Neutral oxygen at an interstitial site in Al6MoZr (P4/mmm) (32-site supercell, all Δμ = 0 relative to the elemental phases) was studied in r2SCAN+D3(BJ), where its formation energy E_f equals -1.74 eV.

A (100)-oriented surface of H2V2O5 (C2/m) (17.9 Å thick film) was studied in PBEsol, where its WF equals 5.02 eV.

MnPSe4 (C2/m) was studied in rVV10, where its mean interlayer spacing ⟨d⟩ equals 5.901 Å.

Within r²SCAN, a film with its surfaces parallel to the (110) planes of InNiY2 (around 7 Å in thickness, indices relative to the ordered structure's axes, outermost In exchanged for Mg) is found to have a WF of 3.39 eV.

Within MACE-MPA-0 (machine-learned potential), a (010)-oriented surface of InTiHf3 (Cmcm) (11.3 Å thick film) is found to have a surface energy γ of 1.15 J/m².

Within r²SCAN, a scandium-for-strontium substitution in Ruddlesden-Popper TiSr2O4 (1 out of 10) is found to have an a-axis lattice constant of 3.884 Å, a lattice parameter c of 12.53 Å, an average nearest-neighbor distance at the 9-coordinate dopant site of 2.568 Å and a change in average atomic volume of -0.666 %.

CoZr6Se2 (P31m) was studied in PBEsol+DMFT, where its maximum long-time d-shell magnetic moment in the paramagnetic phase equals 0.104 μB and its largest instantaneous d-shell magnetic moment equals 1.448 μB.

A platinum-for-palladium substitution (site 2 of 2) in Au12Pd3Mg (P4/mmm) (1 out of 6) was studied in r2SCAN+SOC, where its electronic density of states near the Fermi level (within about 0.4 eV) equals 0.322 states/eV per atom.

A (0001)-oriented surface of hexagonal YH3O3 (8.7 Å thick film) was studied in PBEsol, where its electron affinity equals 1.54 eV.

The (010) surface of Ce2Ni2Sn (Immm) (8.6 Å film) was studied in PBEsol, where its WF equals 3.98 eV.

CuBa2TeO6 (C2/m) was studied in r²SCAN, where its a-axis lattice constant equals 10.27 Å, its unit cell dimension b equals 5.729 Å and its lattice parameter c equals 10.15 Å.

Within r2SCAN+SOC, an antimony-for-magnesium substitution (4-fold site) in ordered inverse spinel TiMg2O4 (1 out of 8) is found to have a net spin magnetisation per cell of 0.991 μB, a largest on-site spin moment of 0.425 μB and a magnitude of the largest atomic orbital magnetic moment of 0.006 μB.